crystal & system & functional & ionization potential (IP) [eV] \\
\hline
Cu2ReBr6 & freestanding sheet & LDA & 5.77 \\
GeSe & freestanding sheet, uniaxially strained in-plane by +2%, normal to a shortest lattice vector & PBE & 4.23 \\